DFT results

SCAN run on NbWTiC₂ in R3m, in the TiWMoC₂ lattice finished: DOS within ~0.2 eV of E_F = 0.349 states/eV per atom
DFT (PBEsol) run on Ba2CaAs2 in Cmc21, +3.6% biaxial strain in the (001) plane, other dimensions held finished: directional harmonic mean hole mass ⟨1/m_h*⟩⁻¹ = 0.681 mₑ, mean biaxial stress (tension positive) = 2.471 GPa
DFT (PBEsol) run on ordered TiGe₀.₅Si₁.₅ in C2, (001) in-plane biaxial strain of -4.5%, no out-of-plane cell relaxation (remark: doubtful) finished: elastic strain energy = 75.23 meV/atom
PBE+U run on Co₃Gd₃C in Fd3̄m finished: net magnetization = 2.65 Bohr magnetons per atom
DFT (LDA) run on Ni₂PtRuSi₄ in Pm finished: DOS within ~0.2 eV of E_F = 0.357 states/eV per atom
DFT (PBEsol) run on Zr2SiGeO8 in Imm2 finished: enthalpy of formation = -2.74 eV atom⁻¹
DFT (LDA) run on SnCdO₃ in C2/m, (001) plane strained biaxially by -1% finished: theoretical band gap = 0.54 eV; vs experiment: unstrained SnCdO3 (perovskite): band gap 3.0 eV
WC run on ordered Hg₀.₅Zn₀.₅Se₀.₅Te₀.₅ in P3m1 (remark: doubtful) finished: arithmetic mean of the Voigt and Reuss shear moduli = 13.29 GPa, isotropic Young's modulus in the Voigt–Reuss–Hill (VRH) scheme = 36.72 GPa, C11 = 70.16 GPa, C12 = 46.08 GPa, C13 = 36.66 GPa, C33 = 86.00 GPa
DFT (PBEsol) run on PtCrTe₄ in P3̄m1 finished: DOS within ~0.2 eV of E_F = 0.304 states/eV per atom, degree of spin polarisation around E_F = 18.56 %, maximum atom-resolved spin moment = 2.901 μB
DFT (PBE) run on RhBaSrO₄ in I4mm, (001) plane strained biaxially by +1.2% (remark: doubtful) finished: net magnetization = 0.13 Bohr magnetons per atom
DFT (PBE) run on HfN in P6₃/mmc (remark: doubtful) finished: average v_F = 5.059 10⁵ m/s
DFT (LDA) run on ordered In₀.₅Al₀.₅As₀.₅Sb₀.₅ in R3m, in the GaAlAsSb lattice finished: lowest zone-center optical phonon frequency (negative if imaginary) = 33.93 1/cm
PBEsol+D3(BJ) run on CsBr in Pm-3m, on the lattice of CsI finished: conduction-band effective mass = 0.32 mₑ
DFT (PBE) run on ZrTiO4 in Pmn21, -1% biaxial strain in the (001) plane finished: directional harmonic mean hole mass ⟨1/m_h*⟩⁻¹ = 2.259 mₑ, elastic strain energy = 2.260 meV/atom, mean biaxial stress (tension positive) = -2.860 GPa
DFT (PBE) run on NbBiO₄ in P4̄m2 finished: lattice parameter a = 3.609 Å, c-axis lattice parameter = 5.912 Å, mass per unit volume = 7.891 g/cc, nearest-neighbor distance averaged over all atoms = 2.130 Å; vs experiment: NbBiO4 (phase not stated): density 7.297 g/cm³ (from XRD lattice parameters)
SevenNet-0 (machine-learned potential) run on ordered ZnS₀.₅Se₀.₅ in P3m1, (0001) plane strained biaxially by +2% finished: lowest zone-center optical phonon frequency (negative if imaginary) = 67.51 1/cm